Simulation summary

* β-gallium oxide, substitutional Sr on the Ga site (Sr$_{Ga}$), charge +2, spin 3/2, on the Ga site with 6 O at a mean 2.00 Å, about Cs symmetry, nucleus: Sr with 7 O at 2.33 to 2.76 Å, part of the defect, 2.38 Å from the atom with the most spin: HSE06 (remark: a lower, rearranged state exists; a state with opposed spins is lower; the ground state is unsure; the isotropic part lacks core polarization) strontium-87 hyperfine tensor eigenvalue closest to zero -1.17 MHz, principal HFCC A(⁸⁷Sr), intermediate in magnitude -2.33 MHz, ⁸⁷Sr A-tensor principal value A$_{3}$ (ordered by increasing magnitude) -6.21 MHz